DFT results

With PBEsol ΔSCF on r²SCAN geometries, we obtain for H at an interstitial site next to a Zr vacancy in zirconium silicate (No. 141) (charge -3, atom: Zr with 8 O at 1.98 to 2.44 Å, 3.5 Å from the defect) (remark: such values missed their lab check, which had only other elements) a ΔE_B(Zr 3d) relative to the perfect crystal of -1.14 eV.